[optB88-vdW//r2SCAN+rVV10] amorphous HfO2 film surface with an areal OH density of 6.7/nm², reaction [C4H9S]* + HfCp(OMe)3 → OMe* + [C4H9S]Hf(C5H5)(OMe)2 (HfCp(OMe)3 = (cyclopentadienyl)trimethoxohafnium) at a full inhibitor layer of butanethiol (bound by BuSH + OH* → C4H9S* + H2O; 3.3 per nm²), 1.19 nm² supercell (remark: not checked against measurements; one patch of a glass that a learned potential made): reaction energy from the separated reactants to the separated products = 0.14 eV